Formula	Space group	System	Functional	Remark	Result
TiSi	Pnma	O interstitial migration	r2SCAN+rVV10 on rescaled r2SCAN geometries	not checked against measurements	3D migration energy barrier E_m without zero-point correction 1.34 eV; 3D diffusion barrier with r2SCAN zero-point correction 1.32 eV
PtAl₂	Fm3̄m	Cl interstitial migration	PBEsol on rescaled r2SCAN geometries	not checked against measurements; a lower, broken-up form of the interstitial isn't counted; an unconverged hop may be higher; the barrier differs much at the rougher settings that chose the path	3D migration energy barrier E_m without zero-point correction 0.39 eV; 3D diffusion barrier with r2SCAN zero-point correction 0.39 eV
CoAl	Pm3̄m	B interstitial migration	r²SCAN	not checked against measurements; run without spin, though r2SCAN would give the crystal moments	3D migration energy barrier E_m without zero-point correction 0.85 eV; ZPE-corrected migration barrier for 3D diffusion 0.81 eV
OsAl	Pm-3m	C migration by the interstitial mechanism	PBEsol on rescaled r2SCAN geometries	not checked against measurements	3D migration energy barrier E_m without zero-point correction 1.78 eV; 3D diffusion barrier with r2SCAN zero-point correction 1.76 eV
TaN	P6̄m2	B interstitial migration, stable configuration: substitutional B on the N sublattice plus the ejected N atom	r2SCAN+rVV10 on rescaled r2SCAN geometries	not checked against measurements; the path seems to pass a lower site, so the real barrier is higher; reaching this path from the most stable site may cost more	3D migration energy barrier E_m without zero-point correction 2.80 eV; 3D diffusion barrier with r2SCAN zero-point correction 2.79 eV
RuSi	Pm3̄m	S interstitial migration	PBEsol on rescaled r2SCAN geometries	not checked against measurements; the small cell strains the interstitial, raising its energy; the small cell strains the saddle, raising its energy	3D migration energy barrier E_m without zero-point correction 1.02 eV; 3D diffusion barrier with r2SCAN zero-point correction 1.02 eV
Al₃Sc	Pm3̄m	S interstitial migration	r2SCAN+rVV10 on rescaled r2SCAN geometries	not checked against measurements	3D migration energy barrier E_m without zero-point correction 0.90 eV; 3D diffusion barrier with r2SCAN zero-point correction 0.91 eV
Ta	Im3̄m	C interstitial migration	RPBE on rescaled r2SCAN geometries	the same calculation in r2SCAN missed its lab check on diffusivities	3D migration energy barrier E_m without zero-point correction 1.48 eV; 3D diffusion barrier with r2SCAN zero-point correction 1.45 eV
Ni₃Si	Pm3̄m	B interstitial migration	PBEsol on rescaled r2SCAN geometries	not checked against measurements	3D migration energy barrier E_m without zero-point correction 1.54 eV; 3D diffusion barrier with r2SCAN zero-point correction 1.49 eV
Ti	P6₃/mmc	B interstitial migration	RPBE on rescaled r2SCAN geometries	the same calculation in r2SCAN missed its lab check on diffusivities	3D migration energy barrier E_m without zero-point correction 1.39 eV; 3D diffusion barrier with r2SCAN zero-point correction 1.35 eV
Mo	Im3̄m	C interstitial migration	PBEsol on rescaled r2SCAN geometries	the same calculation in r2SCAN missed its lab check on diffusivities	3D migration energy barrier E_m without zero-point correction 1.38 eV; 3D diffusion barrier with r2SCAN zero-point correction 1.34 eV
NiAl	Pm-3m	N migration by the interstitial mechanism	PBEsol on rescaled r2SCAN geometries	not checked against measurements	3D migration energy barrier E_m without zero-point correction 0.45 eV; 3D diffusion barrier with r2SCAN zero-point correction 0.44 eV
CuAl₂	I4/mcm	I interstitial migration, via a kick-out step in which I replaces a lattice Al atom	r2SCAN+rVV10 on rescaled r2SCAN geometries	not checked against measurements; the small cell strains the interstitial, raising its energy; the small cell strains the saddle, raising its energy; the whole cell distorts at a saddle, so it may depend much on the cell's size	3D migration energy barrier E_m without zero-point correction 1.55 eV; 3D diffusion barrier with r2SCAN zero-point correction 1.53 eV
Ni	Fm3̄m	C interstitial migration, ferromagnetic phase	RPBE	this method missed its lab check on diffusivities	3D migration energy barrier E_m without zero-point correction 1.61 eV; ZPE-corrected migration barrier for 3D diffusion 1.57 eV
TiSi₂	Fddd	O interstitial migration	PBEsol on rescaled r2SCAN geometries	not checked against measurements; reaching this path from the most stable site may cost more	3D migration energy barrier E_m without zero-point correction 0.56 eV; 3D diffusion barrier with r2SCAN zero-point correction 0.53 eV
MoP	P-6m2	H migration by the interstitial mechanism	r²SCAN	not checked against measurements	3D migration energy barrier E_m without zero-point correction 1.73 eV; ZPE-corrected migration barrier for 3D diffusion 1.74 eV
IrSi	Pnma	H interstitial migration	RPBE on rescaled r2SCAN geometries	not checked against measurements	3D migration energy barrier E_m without zero-point correction 0.40 eV; 3D diffusion barrier with r2SCAN zero-point correction 0.44 eV
Pd	Fm3̄m	O interstitial migration	RPBE on rescaled r2SCAN geometries	the same calculation in r2SCAN missed its lab check on diffusivities; run without spin, though r2SCAN would give the crystal moments	3D migration energy barrier E_m without zero-point correction 0.68 eV; 3D diffusion barrier with r2SCAN zero-point correction 0.65 eV
TiAl3	I4/mmm	N migration by the interstitial mechanism	RPBE on rescaled r2SCAN geometries	not checked against measurements	3D migration energy barrier E_m without zero-point correction 1.65 eV; 3D diffusion barrier with r2SCAN zero-point correction 1.63 eV
Ti2N	P42/mnm	H migration by the interstitial mechanism	RPBE on rescaled r2SCAN geometries	not checked against measurements	3D migration energy barrier E_m without zero-point correction 0.88 eV; 3D diffusion barrier with r2SCAN zero-point correction 0.90 eV
V	Im-3m	O migration by the interstitial mechanism	RPBE on rescaled r2SCAN geometries	the same calculation in r2SCAN missed its lab check on diffusivities; run without spin, though r2SCAN would give the crystal moments	3D migration energy barrier E_m without zero-point correction 1.12 eV; 3D diffusion barrier with r2SCAN zero-point correction 1.09 eV
Ir	Fm3̄m	He interstitial migration	RPBE on rescaled r2SCAN geometries	not checked against measurements	3D migration energy barrier E_m without zero-point correction 0.16 eV; 3D diffusion barrier with r2SCAN zero-point correction 0.14 eV
TiAl	P4/mmm	H interstitial migration	r2SCAN+rVV10 on rescaled r2SCAN geometries	not checked against measurements; run without spin, though r2SCAN would give the crystal moments	3D migration energy barrier E_m without zero-point correction 0.87 eV; 3D diffusion barrier with r2SCAN zero-point correction 0.88 eV
TaC	Fm3̄m	F interstitial migration, stable configuration: substitutional F on the C sublattice plus the ejected C atom	r2SCAN+rVV10 on rescaled r2SCAN geometries	not checked against measurements	3D migration energy barrier E_m without zero-point correction 1.18 eV; 3D diffusion barrier with r2SCAN zero-point correction 1.20 eV
RhAl	Pm3̄m	B interstitial migration	r2SCAN+rVV10 on rescaled r2SCAN geometries	not checked against measurements	3D migration energy barrier E_m without zero-point correction 0.72 eV; 3D diffusion barrier with r2SCAN zero-point correction 0.68 eV
Ru₂Al₃	I4/mmm	Cl interstitial migration	r²SCAN	not checked against measurements; reaching this path from the most stable site may cost more	3D migration energy barrier E_m without zero-point correction 2.93 eV; ZPE-corrected migration barrier for 3D diffusion 2.92 eV
Ta2N	P-31m	H migration by the interstitial mechanism	r2SCAN+rVV10 on rescaled r2SCAN geometries	not checked against measurements; reaching this path from the most stable site may cost more	3D migration energy barrier E_m without zero-point correction 0.86 eV; 3D diffusion barrier with r2SCAN zero-point correction 0.96 eV
Cu	Fm3̄m	B interstitial migration	PBEsol on rescaled r2SCAN geometries	the same calculation in r2SCAN missed its lab check on diffusivities	3D migration energy barrier E_m without zero-point correction 0.97 eV; 3D diffusion barrier with r2SCAN zero-point correction 0.93 eV
CoSi	P213	F migration by the interstitial mechanism	r²SCAN	not checked against measurements	3D migration energy barrier E_m without zero-point correction 0.65 eV; ZPE-corrected migration barrier for 3D diffusion 0.62 eV
Pt	Fm3̄m	C interstitial migration	r2SCAN+rVV10 on rescaled r2SCAN geometries	the same calculation in r2SCAN missed its lab check on diffusivities; run without spin, though r2SCAN would give the crystal moments	3D migration energy barrier E_m without zero-point correction 1.16 eV; 3D diffusion barrier with r2SCAN zero-point correction 1.12 eV
Zr	P6₃/mmc	N interstitial migration	RPBE on rescaled r2SCAN geometries	the same calculation in r2SCAN missed its lab check on diffusivities	3D migration energy barrier E_m without zero-point correction 2.23 eV; 3D diffusion barrier with r2SCAN zero-point correction 2.21 eV
V2N	P-31m	H migration by the interstitial mechanism	r2SCAN+rVV10 on rescaled r2SCAN geometries	not checked against measurements; reaching this path from the most stable site may cost more	3D migration energy barrier E_m without zero-point correction 1.30 eV; 3D diffusion barrier with r2SCAN zero-point correction 1.36 eV